Simulation summary

formula & space group & system & theory & theoretical energy gap [eV] \\
\hline
In3GaN2As2 & Cm & +0.5% biaxial strain in the (010) plane & HSE & 0.0 \\
Sc4Al3N7 & R3m & - & HISS & 1.9 \\
Ba6 Hf1 O8 & Fm-3m, No. 225 & - & AM05 & 2.7 \\
B1 La1 Rh2 Ru1 & P4/mmm, No. 123 & in the ScRuRh$_{2}$B lattice & HSE & 0.0 \\
ordered PbS$_{0.5}$Te$_{0.5}$ & R-3m, No. 166 & - & M06-SX & 0.9 \\
La2 P1 Te1 & P4/mmm, No. 123 & in the La$_{2}$AsTe lattice & HISS+SOC & 0.0 \\
B2NP & P-4m2 & +2.4% biaxial strain in the (110) plane & HSEsol & 1.7 \\
Zn3 Zr1 & Pm-3m, No. 221 & - & HSE & 0.0 \\
O6 Sb1 Sc1 Zn2 & R3, No. 146 & [0001] axis strained uniaxially by +1.2% & MVS & 3.6 \\
B2 cobalt monosilicide & - & - & HSEsol & 0.0 \\
Ca1 Mg1 Sn1 & P6$_{3}$mc, No. 186 & - & GGA-PBEsol & 0.0 \\
F6 Sn1 Sr1 & Fm-3m, No. 225 & - & HSE12 & 8.7 \\